DFT results

## half-Heusler LiMgSb, (331) face
r2SCAN results
surface formation energy: 0.56 J/m²

## Ba3Sb2Te6 (R-3c), (11-23) surface
r2SCAN results
remark: perhaps lowered by a distortion
surface formation energy: 0.23 J/m²

## hexagonal Fe3GaSi2 (iron gallium silicide) (No. 191), (30-31) face
r2SCAN results
surface formation energy: 1.97 J/m²

## orthorhombic CuInHfS4 (copper indium hafnium sulfide) (No. 74), (121) face
r2SCAN+rVV10 results
surface formation energy: 0.72 J/m²

## orthorhombic KY2CuS4 (potassium yttrium copper sulfide) (No. 63), (130) face
r2SCAN results
surface formation energy: 0.50 J/m²

## tetragonal CrOF3 (No. 76), (100) face
r2SCAN+U+rVV10 results
surface formation energy: 0.30 J/m²

## orthorhombic KBaCuTeO6 (No. 44), (011) face
r2SCAN+rVV10 results
remark: may be polar
surface formation energy: 0.43 J/m²

## Sr2MgHfO5 (Ima2), (100) surface
r2SCAN results
surface formation energy: 1.04 J/m²

## trigonal HfTa2Co2CuInSnGe (No. 156), (10-10) face, no spin
r2SCAN results
remark: may be polar
surface formation energy: 2.29 J/m²

## tetragonal LiTa3Os4 intermetallic (No. 141), (114) face
r2SCAN results
surface formation energy: 3.27 J/m²

## VSeS (Imma), (001) surface
PBEsol results
surface formation energy: 0.26 J/m²

## orthoferrite YFeO3, (001) face
r2SCAN+U results
surface formation energy: 1.48 J/m²

## trigonal Cu4Sn3As (copper tin arsenide) (No. 156), (0001) face
r2SCAN+rVV10 results
surface formation energy: 0.54 J/m²

## Li2InBS3 (Pnma), (210) surface
r2SCAN+rVV10 results
surface formation energy: 0.34 J/m²

## rhombohedral MoO3 (molybdenum oxide) (No. 161), (02-21) face
r2SCAN+U results
surface formation energy: 0.59 J/m²

## orthorhombic ZrWMo intermetallic (No. 74), (110) face
PBEsol results
surface formation energy: 3.11 J/m²